DFT results

hydroxylated anatase TiO2(001), with 4.7 terminal OH per nm², reaction O-H* + SiCl4 → O-SiCl3* + HCl (first ligand exchange), 1.28 nm² cell by r²SCAN+rVV10 (remark: not checked against measurements) → energy of reaction between isolated reactants and isolated products -0.43 eV, energy change from separated reactants to products still adsorbed on the surface -0.80 eV, desorption energy of the gaseous product 0.37 eV
the reaction SiClI* → SiCl* + I* on Si-terminated NiSi2(111) by optB88-vdW//rev-vdW-DF2 (remark: not checked against measurements) → energy of reaction with all species adsorbed separately -0.20 eV
AlN(0001) with its topmost Al atoms 75% NH2-capped and 25% NH3-capped, following MoF6 chemisorption via N-H* + MoF6 → N-MoF5* + HF, reaction MoF5* + H2 → MoHF4* + HF, simulation cell cross-section 1.00 nm² by rev-vdW-DF2//r²SCAN+rVV10 (remark: not checked against measurements; the polar slab has an unscreened field; the precursor's own reaction is doubtful; the reference surface relaxed to a lower form) → ΔE, separated reactants → separated products 1.02 eV
cyclo[CCCH2CCCHCHCH]* ⟶ CH2CCCHCHCHCC* on IrAl(110) with mixed Al/Ir termination by rev-vdW-DF2 (remark: not checked against measurements) → energy of reaction with all species adsorbed separately 0.15 eV